Simulation summary

- Ge₂Sc₃BiSe₄Te₄ [Pmm2, No. 25]: PBE mean Bi–neighbor distance (6 nearest neighbors) 2.962 Å
- Ni₁₂Al₂BiSb [Fmm2, No. 42], gallium at the aluminum position, 1 out of 4: rev-vdW-DF2 DOS near E_F (about ±0.4 eV) 0.809 states/eV per atom
- PtPdSe₂S₂ [P2₁/c, No. 14], (010) face, d_slab = 11.1 Å: LDA E_surf 0.9 J m⁻²
- TiIrSi2 [Pmn21], (100) surface, 3.9 Å film: PBE E_surf 1.5 J m⁻²
- ZrN, thin (101̄0)-oriented layer, ~8 Å thick, outermost Zr replaced by V: PBE WF 3.4 eV
- CoNi₂Si₆ [Immm, No. 71], (100) face, d_slab = 3.8 Å: PBEsol E_surf 1.7 J m⁻²
- Al₃As₂Sb [I4̄m2, No. 119], neutral vacant arsenic site, simulation box of 30 atoms: r2SCAN M_tot per cell 0.995 Bohr magnetons, max. atomic spin moment m_s 0.042 Bohr magnetons
- alpha-quartz GeO2 [P3121], (0001) surface, 9.6 Å film: HSEsol electron affinity (EA) 4.6 eV
- Hf₂ZrS₆ [C2/m, No. 12]: PBE+D3(BJ) mean atomic volume 22 A^3/atom
- monoclinic Nb₆C₅: PBEsol computed energy gap 0.0 eV [measured: Nb6C5 (phase not stated): band gap = 0 eV (a metal, no gap)]
- InGa₄AlN₆ [P3m1, No. 156]: PBEsol lattice parameter along the a axis 3.223 Å, unit-cell edge length c 15.84 Å
- H2CoO2 [P-3m1], sheet, 3 layers: rev-vdW-DF2 WF 2.3 eV